Computed values

| compound | case | functional | remark | minimum segregation energy over all sites, relative to the most stable bulk Ir site (negative if bound) [eV] |
|---|---|---|---|---|
| Mn at the Σ5 [001] symmetric tilt grain boundary with (210) boundary plane in fcc Ir | 1.21 solute atoms/nm² | PBEsol | the same calculation in r2SCAN missed its lab check; the functionals disagree on the sign | 0.23 |